Formula; Symmetry; Case; Method; Remark; Result
IrPt; I41/amd, tetragonal; (001) face, slab thickness = 7.8 Å; PBEsol; -; work function Φ 5.72 eV
La4HfAs5; I4; (100) surface, 4.7 Å film; HSE06; -; theoretical band-gap energy 0.00 eV
CoNiGe; Pmc21, orthorhombic; neutral V_{Ni} (next to 4 Co, 5 Ge and 4 Ni), supercell size: 24 atoms, reference: pure elements; PBEsol; -; E_f 0.61 eV
Li2TlBiCl6; R-3, rhombohedral; neutral Tl_{i}, supercell size: 30 atoms, reference: pure elements; HSE06; -; E_f 0.81 eV
SrNi4SbAs2; P4/mmm, tetragonal; neutral Sr_{i}, 32 atoms per supercell; r2SCAN; -; maximum host-atom displacement 0.211 angstrom
RhAl8; I4/mmm, tetragonal; -; PBEsol+DMFT; -; "max. long-lived d moment (PM state) 0.043 μB; maximum equal-time d-shell moment 1.140 μB; quasiparticle mass enhancement 1/Z 1.015"
CuZnF5; C2/c, monoclinic; neutral V_{F} (site 1 of 3), 28 atoms per supercell; r2SCAN; not the ground state; "net μ_spin per cell 5 μB; largest single-site spin moment (m_max) 1.197 μB"
Ca5Bi3; P63/mcm; Cd substituting for Bi, 1 in 12; r²SCAN+SOC; doubtful: it includes the strain energy of another functional's geometry; substitution energy 2.03 eV
LaAu3Ge; P1, triclinic; -; PBEsol; -; "cell length a 4.884 angstrom; lattice parameter b 4.905 angstrom; length of lattice vector c 5.321 angstrom"
Ni3Au2CuSn6; P-3m1, trigonal; neutral Cu_{Sn} (site 2 of 3), 36 atoms per supercell; r²SCAN+rVV10; -; density of electronic states g(E) within roughly 0.4 eV on either side of the Fermi level 0.430 states/eV per atom
WMoAl2; P4mm; -; PBEsol; -; lowest zone-center optical phonon frequency (negative if imaginary) 176.7 cm^-1
InGaSTe; -; Sn_{Ga} in a sheet, 1 out of 9; PBEsol; doubtful; work function Φ 5.37 eV
LaO2; Immm, orthorhombic; (010) face, slab thickness = 13.2 Å; HSE06; -; theoretical band-gap energy 4.68 eV
Hg10SSeTe8; P1, triclinic; -; r2SCAN; -; theoretical occupied-unoccupied gap 0.000 eV
H6PNO4; I-42d, tetragonal; Ge_{P}, 1 out of 4; PBEsol; doubtful: it relaxed to a cell whose proportions differ from the given one's by over 8%; substitution energy 4.87 eV
Cd2Zn2S3Se; P2, monoclinic; I_{Se}, 1 out of 4; r2SCAN; -; "cell length a 8.125 angstrom; lattice parameter b 5.757 angstrom; length of lattice vector c 9.088 angstrom; ⟨d⟩ from the doped site to its 4 NNs 2.896 angstrom; volumetric strain based on volume per atom 3.149 %"